We ran r²SCAN on Ba2YAgO5 [P4/mmm] and found that its volume is 17 Å³/atom.
We ran r²SCAN on LiPtH<sub>2</sub> [P4/mmm, tetragonal] and found that its volume is 9 Å³/atom.
We ran PBEsol, quasi-harmonic to first order on Zr<sub>5</sub>CuBi<sub>3</sub> [P6<sub>3</sub>/mcm, hexagonal] and found that its mean linear thermal expansion from 300 to 1000 K by PBEsol is 10.7 10⁻⁶/K, its mean linear thermal expansion at 300 K by PBEsol is 10.2 10⁻⁶/K, its mean Grüneisen parameter at 300 K by PBEsol is 1.84 and its thermal pressure coefficient at 300 K by PBEsol is 3.49 MPa/K.
We ran GGA-PBEsol on L12 ZrIr<sub>3</sub> and found that its phonon-limited resistivity at 300 K is 10 μΩ cm.